Calculated properties

[PBEsol] SnSiO4 (C222_1, no. 20) (remark: without LO-TO splitting): maximum zone-center phonon frequency (no LO-TO splitting) = 1035 cm-1
[PET-OMAD-S (machine-learned potential)] VMo3 (Cmmm, no. 65) (remark: without LO-TO splitting): maximum zone-center phonon frequency (no LO-TO splitting) = 273 cm-1
[PET-OMat-S (machine-learned potential)] BaHfSbBi (R3m, no. 160) (remark: without LO-TO splitting): maximum zone-center phonon frequency (no LO-TO splitting) = 131 cm-1
[PET-OMat-S (machine-learned potential)] NiCuAl3 (P3m1, no. 156) (remark: without LO-TO splitting): maximum zone-center phonon frequency (no LO-TO splitting) = 373 cm-1
[MACE-MPA-0 (machine-learned potential)] CoCuAl2 (Cmme, no. 67) (remark: without LO-TO splitting): maximum zone-center phonon frequency (no LO-TO splitting) = 471 cm-1
[MACE-MPA-0 (machine-learned potential)] Al2NP (P3m1, no. 156) (remark: without LO-TO splitting): maximum zone-center phonon frequency (no LO-TO splitting) = 642 cm-1
[PBE] GaAlAsSb (R3m) (remark: without LO-TO splitting): maximum zone-center phonon frequency (no LO-TO splitting) = 311 cm-1
[PET-MAD-S 1.6+D3(BJ) (machine-learned potential)] ZnGeBr6 (R3, no. 146) (remark: without LO-TO splitting): maximum zone-center phonon frequency (no LO-TO splitting) = 246 cm-1
[PET-OMat-S+D3(BJ) (machine-learned potential)] Bi2Sb2Se3Te3 (Pm, no. 6) (remark: without LO-TO splitting): maximum zone-center phonon frequency (no LO-TO splitting) = 171 cm-1
[LDA] GeSb2Se2Te2 (R3m) (remark: without LO-TO splitting): maximum zone-center phonon frequency (no LO-TO splitting) = 191 cm-1
[PBE] InGaAlAs3 (P3m1, no. 156) (remark: without LO-TO splitting): maximum zone-center phonon frequency (no LO-TO splitting) = 346 cm-1
[PBEsol] Ru2CoPtAl4 (P4/mmm, no. 123) (remark: without LO-TO splitting): maximum zone-center phonon frequency (no LO-TO splitting) = 405 cm-1